* S2 Se2 Sn1 W1 (P-3m1): HSE06 hybrid DFT (remark: doubtful: it includes the strain energy of another functional's geometry) ΔHf -0.27 eV/atom
* beta-Cr2N: r²SCAN+rVV10 ΔHf -0.31 eV/atom [expt.: formation enthalpy = -25.6 kcal/mol (298 K)]
* O1 Sr1 (P6_3/mmc): GGA-PBEsol (remark: doubtful) Poisson's ratio (Hill) 0.347, polycrystalline longitudinal sound velocity 5.063 km/s [expt.: O1 Sr1 (Fm-3m): Poisson's ratio = 0.21; O1 Sr1 (rock salt, Fm-3m): longitudinal speed of sound = 5.77 km/s (polycrystal)]
* Mo2 Re2 S3 Te5 (P3m1): vdW-DF-cx magnetic moment 0.02 μ_B/atom
* Mg5 S2 Se1 Te2 (C2/m): r2SCAN meta-GGA conduction-band effective mass 0.29 m0
* SrSc2InGe (I4mm): r2SCAN meta-GGA DOS near EF (about ±0.2 eV) 0.992 states/eV per atom
* Ba1 Bi2 (Cmcm): HSE06 hybrid DFT DOS near EF (about ±0.2 eV) 0.224 states/eV per atom, relative energy vs. the P21/m polymorph 43.49 meV/atom
* Cu1 Ir5 (P4/mmm), with the lattice vectors of Ni5Cu: PBEsol+SOC calculated energy gap 0.00 eV
* S4 Sr1 (C2/c): GGA-PBEsol mean first-shell distance ⟨R⟩ for the S site 2.002 Å
* Nb1 Se7 Te1 W3 (P3m1): rVV10 c33 56.26 GPa, c44 12.60 GPa, Poisson's ratio (Hill) 0.272
* Au4 La1 Sn1 (F-43m): revTPSS DOS near EF (about ±0.2 eV) 0.378 states/eV per atom
* Co4 Fe1 Ni12 Pt1 (P-1), under uniaxial strain of -2% in the [100] direction: r2SCAN meta-GGA volume 10.9 Å³ per atom
* ZnAl2O4 spinel (Fd-3m), +1.5% shear strain between [001] and [110]: rigid-ion Morse (force field) strain energy 0.840 meV/atom, shear stress component 1.919 GPa
* B11 TiAu (P4/nmm), +1% (001) biaxial strain: LDA+SOC DOS near EF (about ±0.2 eV) 0.557 states/eV per atom, average vF 3.715 10⁵ m/s
* Mo1 Re1 S4 (P2_1/m), at 2 GPa: r²SCAN+D3(BJ) volume 17.5 Å³ per atom
* B1 Te1 (Fmm2): HSE06 hybrid DFT strong-absorption onset (α = 10 μm⁻¹) 3.550 eV, reflectance at 589 nm 25.27 %, n at 589 nm 3.022, optical extinction coefficient at a wavelength of 589 nm 0.000, n at 193 nm 2.311, optical extinction coefficient at a wavelength of 193 nm 2.513